Calculated properties

1. MAX-phase Zr2InN, +1.5% biaxial strain in the (0001) plane: PET-OMat-S (machine-learned potential) (remark: without LO-TO splitting) ω_max(Γ) 476 cm⁻¹
2. Sb6GaP4As3 (R3m), on the lattice of In6GaP4As3: DFT (PBEsol) (remark: without LO-TO splitting) ω_max(Γ) 278 cm⁻¹
3. body-centered cubic vanadium, started as bcc: DFT-LDA bulk modulus 209 GPa; vs observed: bulk modulus = 155 GPa (bcc)
4. BeGaAlTe4 (No. 82), +1.6% biaxial strain in the (001) plane: evGW0@r2SCAN computed Eg (direct) 2.634 eV
5. SrCd3C4N8 (No. 166): TASK me* 0.60 m_e
6. SrLaPS (R3m): SevenNet-0 (machine-learned potential) elastic constant C44 30.67 GPa, Poisson's ratio (Hill) 0.293, aggregate compressional wave velocity VP 4.660 km/s, transverse sound velocity vt of the polycrystalline aggregate 2.521 km/s, Debye temperature ΘD from the average sound velocity 275.1 K
7. Au3NbSe3Te (R3m): PET-OMAD-S (machine-learned potential) ΔHf -0.27 eV per atom
8. TaNb2Ru3Ni3Cu3 (No. 2): HSE12s computed band gap Eg 0.00 eV